| Formula | Symmetry | System | Functional | Remark | Density of states within about 0.4 eV of the Fermi level [states/eV per atom] |
|---|---|---|---|---|---|
| 4H-Ag | P63/mmc | substitutional Cd (CdAg) (site 2 of 2), 1 in 36 | LDA | - | 0.265 |
| Ge3C | P3m1 | neutral C vacancy, 36-atom cell | PBE | - | 0.207 |
| 1T-PdTe2 | - | neutral B interstitial (B_i), 27-atom cell | PBEsol | - | 0.483 |
| rock-salt TiC | Fm-3m | neutral Ti vacancy (VTi), 32-atom cell | PBE | - | 0.242 |
| ordered Cu3P0.5As0.5 | P4/mmm | neutral Cu vacancy (VCu) (next to 8 Cu and 4 P), 32-atom cell | PBEsol | - | 0.316 |
| ZrHfYLi | P3m1 | neutral Li-on-Zr antisite (LiZr), 36-atom cell | PBEsol | - | 1.083 |
| Zr2CSn MAX phase | - | substitutional B on the C site (BC), 1 in 8 | PBEsol | - | 0.355 |
| Si2CGe | P3m1 | neutral Si-on-C antisite (SiC) (site 2 of 2), 32-atom cell | PBE | doubtful | 0.144 |
| MoTaS4 | - | substitutional P on the S site (PS) (next to 1 Mo and 2 Ta) in a sheet, 6.25% P | optB86b-vdW | - | 0.498 |
| Au | Fm-3m | - | LDA | - | 0.291 |
| NbSe2 | - | substitutional As on the Se site (AsSe) in a sheet, under -0.75% of biaxial strain in its plane, 12.5% As | PBEsol | - | 0.781 |
| Al4Cu2CoIr | Cmm2 | substitutional Ni on the Co site (NiCo), 1 in 4 | PBE | - | 0.175 |